DFT results

We ran r²SCAN+rVV10 on tetrakis(dimethylamido)titanium adsorbed on a full inhibitor layer of acetic acid (bound by AcOH → C2H3O2* + ½ H2; 7.6 per nm²) on Ru (0001), bare (1.57 nm² supercell) and found that its shortest distance from the molecule's H to an inhibitor's H is 2.24 Å, its height of the precursor's Ti above the undisturbed layer's top heavy atom is 4.1 Å and its net Bader charge of the adsorbed molecule is 0.01 e.

When tetrakis(dimethylamido)molybdenum adsorbed on a full inhibitor layer of acetic acid (bound by AcOH → C2H3O2* + ½ H2; 5.6 per nm²) on clean TiN(100) surface (1.78 nm² supercell) is calculated with r²SCAN+rVV10 (remark: its electronic state is in doubt), the shortest distance from the molecule's H to an inhibitor's H is 2.25 Å, the height of the precursor's Mo above the undisturbed layer's top heavy atom is 3.4 Å and the net Bader charge of the adsorbed molecule is 0.16 e.

When tetrakis(dimethylamido)hafnium adsorbed on a full inhibitor layer of 3-hexyne (bound by hexyne → C6H9* + ½ H2; 3.4 per nm²) on W (110), bare (1.48 nm² supercell) is calculated with r²SCAN+rVV10, the shortest distance from the molecule's H to an inhibitor's H is 2.26 Å, the height of the precursor's Hf above the undisturbed layer's top heavy atom is 3.5 Å and the net Bader charge of the adsorbed molecule is 0.02 e.

We ran r²SCAN+rVV10 on tricarbonyl(2,3-dimethylbutadiene)ruthenium adsorbed on a full inhibitor layer of acetylacetone (enol) (bound by Hacac + NH2* → C5H7O2* + NH3; 3.4 per nm²), less one molecule per cell, on a-Si3N4 with an areal density of 4.3 per nm² for NH2 and 4.3 per nm² for NH (1.16 nm² supercell) (remark: one patch of a glass that a learned potential made; the slab has a lower form) and found that its shortest distance from the molecule's H to an inhibitor's H is 2.12 Å, its height of the precursor's Ru above the undisturbed layer's top heavy atom is 0.6 Å and its net Bader charge of the adsorbed molecule is -0.01 e.

When (cyclopentadienyl)tris(dimethylamido)hafnium adsorbed on a full inhibitor layer of hexanethiol (bound by HexSH + OH* → C6H13S* + H2O; 4.2 per nm²), less one molecule per cell, on amorphous HfO2 with 6.7 OH per nm² (1.19 nm² cell) is calculated with r²SCAN+rVV10 (remark: one patch of a glass that a learned potential made; the reference layer relaxed to a lower form), the shortest distance from the molecule's H to an inhibitor's H is 2.13 Å, the height of the precursor's Hf above the undisturbed layer's top heavy atom is 1.2 Å and the net Bader charge of the adsorbed molecule is 0.01 e.

When tetrakis(dimethylamido)hafnium adsorbed on a full inhibitor layer of acetylacetone (enol) (bound by Hacac → C5H7O2* + H*; 2.6 per nm²) on bare TiSi2 (C54) (001) (1.57 nm² supercell) is calculated with r²SCAN+rVV10 (remark: the slab has a lower form), the shortest distance from the molecule's H to an inhibitor's H is 2.15 Å, the height of the precursor's Hf above the undisturbed layer's top heavy atom is 3.2 Å and the net Bader charge of the adsorbed molecule is 0.01 e.

We ran r²SCAN+rVV10 on tricarbonyl(trimethylenemethane)ruthenium adsorbed on a full inhibitor layer of acetylacetone (enol) (bound by Hacac + OH* → C5H7O2* + H2O; 3.0 per nm²), less one molecule per cell, on hydroxylated ZrO2(-111) in the monoclinic phase, with 4.5 bridging OH/nm² (1.33 nm² supercell) (remark: the reference layer relaxed to a lower form) and found that its shortest distance from the molecule's H to an inhibitor's H is 2.16 Å, its height of the precursor's Ru above the undisturbed layer's top heavy atom is 1.5 Å and its net Bader charge of the adsorbed molecule is -0.03 e.

We ran r²SCAN+rVV10 on bis(ethylcyclopentadienyl)ruthenium adsorbed on a full inhibitor layer of ethanol (bound by EtOH → C2H5O* + ½ H2; 5.4 per nm²) on Co (0001), bare (1.47 nm² supercell) and found that its shortest distance from the molecule's H to an inhibitor's H is 2.14 Å, its height of the precursor's Ru above the undisturbed layer's top heavy atom is 4.2 Å and its net Bader charge of the adsorbed molecule is 0.00 e.

When bis(ethylcyclopentadienyl)ruthenium adsorbed on a full inhibitor layer of butanethiol (bound by BuSH → C4H9S* + ½ H2; 5.9 per nm²), less one molecule per cell, on Mo (110), bare (1.54 nm² supercell) is calculated with r²SCAN+rVV10, the shortest distance from the molecule's H to an inhibitor's H is 2.26 Å, the height of the precursor's Ru above the undisturbed layer's top heavy atom is 3.6 Å and the net Bader charge of the adsorbed molecule is 0.01 e.

When tricarbonyl(trimethylenemethane)ruthenium adsorbed on a full inhibitor layer of trichloro(propyl)silane (bound by Si(nPr)Cl3 → SiC3H7Cl2* + Cl*; 2.0 per nm²) on Cu (111), bare (1.48 nm² supercell) is calculated with r²SCAN+rVV10, the shortest distance from the molecule's H to an inhibitor's H is 2.25 Å, the height of the precursor's Ru above the undisturbed layer's top heavy atom is 2.3 Å and the net Bader charge of the adsorbed molecule is -0.01 e.

When tetrakis(dimethylamido)hafnium adsorbed on a full inhibitor layer of (dimethylamino)trimethylsilane (bound by SiMe3(NMe2) + H* → SiC3H9* + C2H7N; 3.4 per nm²) on OH-terminated amorphous TiO2 (4.1 OH nm⁻²) (1.46 nm² supercell) is calculated with r²SCAN+rVV10 (remark: one patch of a glass that a learned potential made), the shortest distance from the molecule's H to an inhibitor's H is 2.26 Å, the height of the precursor's Hf above the undisturbed layer's top heavy atom is 2.2 Å and the net Bader charge of the adsorbed molecule is 0.00 e.

We ran r²SCAN+rVV10 on bis(ethylbenzene)molybdenum adsorbed on a full inhibitor layer of bis(dimethylamino)dimethylsilane (bound by SiMe2(NMe2)2 + H* → SiC4H12N* + C2H7N; 2.1 per nm²) on OH-terminated amorphous SiO2 (4.1 OH nm⁻²) (1.45 nm² supercell) (remark: one patch of a glass that a learned potential made; the slab has a lower form) and found that its shortest distance from the molecule's H to an inhibitor's H is 2.15 Å, its height of the precursor's Mo above the undisturbed layer's top heavy atom is 1.6 Å and its net Bader charge of the adsorbed molecule is 0.01 e.

We ran r²SCAN+rVV10 on bis(ethylcyclopentadienyl)ruthenium adsorbed on a full inhibitor layer of butylphosphonic acid (bound by BuPO3H2 + OH* → PC4H10O3* + H2O; 4.7 per nm²) on OH-terminated amorphous Ta2O5 (4.7 OH nm⁻²) (1.27 nm² supercell) (remark: one patch of a glass that a learned potential made; the slab has a lower form) and found that its shortest distance from the molecule's H to an inhibitor's H is 2.15 Å, its height of the precursor's Ru above the undisturbed layer's top heavy atom is 1.8 Å and its net Bader charge of the adsorbed molecule is 0.02 e.